Q: What does TASK give for orthorhombic MgGeZn2SO3 in Pmm2, #25 (remark: doubtful)?
A: The mean electron effective mass is 0.68 m_e.

Q: What does rVV10 give for rhombohedral BaSn2I6 in R-3m, #166?
A: The mean electron effective mass is 0.35 m_e.

Q: What does r2SCAN give for monoclinic Ca2TaN3 in C2/c, #15?
A: The mean electron effective mass is 0.52 m_e.

Q: What does PBEsol give for rhombohedral ordered MgS0.8Te0.2 in R3m, #160?
A: The mean electron effective mass is 0.24 m_e.

Task: estimate the r2SCAN result for cubic Cd4S3O in P-43m, #215.
Answer: mean electron effective mass 0.12 m_e

Q: What does r2SCAN give for orthorhombic KAlS3 in Cmc21, #36?
A: The mean electron effective mass is 0.80 m_e.

Task: estimate the rVV10 result for KSnClI2 in P21/m.
Answer: mean electron effective mass 0.59 m_e

Task: estimate the TM result for orthorhombic AgBiSBr2 in Cmcm, #63.
Answer: mean electron effective mass 0.33 m_e

Task: estimate the PBEsol result for triclinic PbCuAgGeS3Se in P1, #1 (remark: doubtful).
Answer: mean electron effective mass 0.43 m_e

Task: estimate the r2SCAN result for trigonal Mg2CdP2 in P3m1, #156.
Answer: mean electron effective mass 0.25 m_e

Q: What does r2SCAN give for orthorhombic TlPSSe2 in Immm, #71 (remark: doubtful)?
A: The mean electron effective mass is 1.18 m_e.

Q: What does r2SCAN give for orthorhombic Sr3SSe2 in Immm, #71 (remark: doubtful)?
A: The mean electron effective mass is 0.40 m_e.

Task: estimate the r2SCAN+rVV10 result for hexagonal YTeH in P-6m2, #187 (remark: doubtful).
Answer: mean electron effective mass 0.35 m_e

Task: estimate the r2SCAN result for rhombohedral BaAsH in R3m, #160.
Answer: mean electron effective mass 0.42 m_e

Task: estimate the r2SCAN result for Zn2GeTe4 in I-4 (remark: doubtful).
Answer: mean electron effective mass 0.40 m_e

Q: What does r2SCAN+SOC give for monoclinic CsRbAlGaS4 in C2, #5?
A: The mean electron effective mass is 0.37 m_e.

Task: estimate the PBEsol result for monoclinic BeCuGaSe3 in Cm, #8.
Answer: mean electron effective mass 0.11 m_e

Q: What does r2SCAN+rVV10 give for monoclinic Mg2Nb2O7 in C2/m, #12?
A: The mean electron effective mass is 1.95 m_e.

Task: estimate the r2SCAN result for monoclinic YAgS2 in P2/m, #10 (remark: doubtful).
Answer: mean electron effective mass 0.72 m_e

Q: What does PBEsol+D3 give for Na2PbCdCl6 in R3?
A: The mean electron effective mass is 0.87 m_e.

Q: What does GLLB-SC give for trigonal Ba2CaTe3 in P-3m1, #164?
A: The mean electron effective mass is 0.39 m_e.

Task: estimate the PBEsol result for triclinic MgZnCdO3 in P1, #1.
Answer: mean electron effective mass 0.18 m_e

Q: What does HSE06 give for CaAl2TiO6 in R-3?
A: The mean electron effective mass is 2.39 m_e.

Task: estimate the PBEsol result for trigonal ZnTiN2 in P3m1, #156.
Answer: mean electron effective mass 1.47 m_e